- Mn7P4 [P-6m2], neutral C interstitial, 33-atom cell: PBEsol DOS within ~0.4 eV of E_F 0.788 states/eV per atom, spin polarisation near the Fermi level -6.33 %, total magnetic moment per cell 34.49 Bohr magnetons, maximum atom-resolved spin moment 3.421 Bohr magnetons
- PdZrWSe6, neutral W-on-Se antisite (site 6 of 6) in a sheet, 27-atom cell: HSE03+SOC DOS within ~0.4 eV of E_F 0.209 states/eV per atom
- Ti-Ru-Pt-Al compound TiRu₂Pt₂Al₃ [P4mm], Ni-on-Ru substitution (next to 4 Al, 1 Pt, 5 Ru and 4 Ti), sublattice concentration 1/8: HSEsol DOS within ~0.4 eV of E_F 0.209 states/eV per atom
- Rh-Au-Cu compound RhAuCu₁₄ [Amm2], neutral Cu-site vacancy (site 7 of 7), periodic cell with 48 atoms: r2SCAN DOS within ~0.4 eV of E_F 0.374 states/eV per atom